First-principles data

Within r²SCAN+rVV10, the etch step (*Ge)2(*SiCl)GeCl + H(g) → (*Ge)(*SiCl)GeHCl + *Ge• (H• breaking the Ge-Ge back bond) on chlorine-passivated Si<sub>0.5</sub>Ge<sub>0.5</sub>(100)-2×1 surface with a single Cl bonded to every dimer atom (at a site with one Ge that starts bonded to Cl at 2.16, Ge at 2.44, Ge at 2.45 and Si at 2.47 Å, whose 2.45 Å bond breaks, 1.22 nm² cell) (remark: one random arrangement of the alloy) is found to have a new Ge-H bond length in the product of 1.54 Å.